Calculated properties

CaGa3GeNi (I4mm, no. 107); r²SCAN; color coordinate L* 83; colour parameter a* -2; CIE b* 2; colour coordinate C* (CIELAB) 3